According to r²SCAN+rVV10, Be4Hg15GdAsSe19 (101) in P1 has a surface energy γ of 0.40 J m-2.